First-principles data

Formula & Space group & Method & Theoretical min. direct gap [eV] \\
\hline
Mg2Ga2SeS4 & P-3m1 & HSE06 & 1.22 \\